First-principles data

Fe3In2S2 (R-3m) | r²SCAN | electrons per atom (filled shells, S 3p) 4.5 | band centre from the Fermi level (filled shells, S 3p) -4.56 eV
NaLiZn2F8 (C2/m) | r²SCAN | energy of formation -2.29 eV/atom